Calculated properties

[r²SCAN] Ir2Cu2Ni [C2/m]: density of states within about 0.2 eV of the Fermi level = 0.830 states/eV per atom, spin polarisation near the Fermi level = -20.12 %, largest spin moment on one atom = 0.508 μB
[evGW@r2SCAN] ordered Cd0.25Hg0.5Zn0.25S [Cm], -1.5% uniaxial strain along [100]: calculated band gap = 1.38 eV
[HSE06+BSE] HfMo2O8 [P-3m1]: binding energy of the lowest direct exciton = 1.447 eV, energy of the lowest bright exciton = 3.632 eV, refractive index at 589 nm with excitons = 2.039
[sX-LDA] RhCu2Al4 [Cmmm]: density of states within about 0.2 eV of the Fermi level = 0.212 states/eV per atom
[WC] TiSi [P21/m]: density of states within about 0.4 eV of the Fermi level = 0.475 states/eV per atom
[HSE] AlB2N3 [P3m1], at 4.5 GPa: calculated smallest direct gap = 5.795 eV
[MACE-MPA-0 (machine-learned potential)] Mg2Hf2Ti [I4/mmm]: elastic constant C44 = 54.13 GPa, Poisson's ratio (Hill average) = 0.287, longitudinal speed of sound in a polycrystal = 3.938 km/s, transverse speed of sound in a polycrystal = 2.154 km/s, elastic Debye temperature = 258.6 K
[HSE] Hf3C2P [P-3m1]: energy of formation = -1.17 eV per atom
[LAK] PdGa [Pm-3m]: calculated band gap = 0.00 eV
[PET-OMAD-S+D3(BJ) (machine-learned potential)] Mg3Sb2O8 [R-3m]: bulk modulus = 127 GPa
[r2SCAN+SOC] TiSn3S6Te2 [P3m1]: density of states within about 0.4 eV of the Fermi level = 0.247 states/eV per atom
[r²SCAN] Ba2O8IBr3 [C2]: static permittivity = 6.4
[r²SCAN] Ta3Ir4Cu [Pmmm]: calculated band gap = 0.00 eV
[MS-B86bl] VSn2S2Se4 [P3m1]: calculated band gap = 0.00 eV
[GGA-PBEsol] half-Heusler ZrPtSn: lowest optical phonon at the zone centre (negative if imaginary) = 168.4 cm⁻¹
[HSE] Ge5S4Se [R-3m]: energy of formation = -0.13 eV per atom